formula & case & functional & remark & net charge of the adsorbed species by Bader analysis [e] & adsorption-induced work function change [eV] & ω_max of the adsorbate (harmonic) [cm^-1] \\
\hline
Rh(CO)₄ on CO/Rh(111) at a precoverage of 6.0 CO/nm² & surface cell area 1.01 nm² & rev-vdW-DF2 & a ligand is bound by another atom than usual; the layer rearranges into a higher form than its reference, and a lower one may exist & -0.30 & -0.35 & 2063 \\